Calculated properties

Within SevenNet-l3i5 (machine-learned potential), intermetallic Pd$_{4}$AgAu$_{3}$ (No. 166) is found to have a Debye temperature derived from elastic moduli of 221.2 K. cesium potassium indium chloride (CsK$_{2}$InCl$_{6}$) (No. 146) was studied in hybrid DFT (HSE06), where its formation energy equals -1.8 eV atom⁻¹. Within DFT (r2SCAN), ordered Mg$_{0.25}$Zn$_{0.25}$Cd$_{0.5}$S$_{0.5}$Se$_{0.5}$ (No. 6) is found to have a formation energy of -1.0 eV atom⁻¹. Within hybrid DFT (HSE06), PbB$_{2}$HfS$_{6}$ (No. 148) is found to have a calculated bandgap energy of 2.2 eV. Within hybrid DFT (HSE06), lanthanum copper arsenide (LaCuAs) (No. 194) is found to have a D(E) averaged from about 0.2 eV below to about 0.2 eV above E$_{F}$ of 0.681 states/eV per atom, a Hill-averaged shear modulus G$_{H}$ of 58.67 GPa, a VRH-averaged elastic modulus E of 144.4 GPa, a stiffness matrix element C11 of 184.9 GPa, a stiffness matrix element C12 of 57.48 GPa and a stiffness matrix element C13 of 50.12 GPa. Within DFT (r2SCAN), Al2S2Se (C2/m) is found to have a hole effective mass (harmonic mean over directions) of 0.655 m0. Within DFT-PBEsol, Sr3Al2MoO9 (P-3m1) is found to have a stiffness matrix element C33 of 340.3 GPa, a stiffness matrix element C44 of 95.57 GPa, a VRH Poisson's ratio of 0.242, a longitudinal sound velocity v$_{l}$ (polycrystalline) of 7.542 km s⁻¹, a transverse acoustic velocity v$_{T}$ in polycrystalline form of 4.400 km s⁻¹ and a Debye temperature derived from elastic moduli of 648.9 K. Within MS0, intermetallic W$_{3}$Rh (No. 221) is found to have a calculated bandgap energy of 0.0 eV.